Q: What does the Wannier-Mott model (on r²SCAN's masses and permittivity) give for alpha-NaFeO2-type SrHfN2 (space group R-3m) (remark: by the Wannier-Mott model)?
A: The calculated binding energy of the exciton that the optical gap counts is 0.03 eV.

Q: What does the Wannier-Mott model (on r²SCAN's masses and permittivity) give for B4C (space group Cm, monoclinic) (remark: by the Wannier-Mott model)?
A: The calculated binding energy of the exciton that the optical gap counts is 0.12 eV.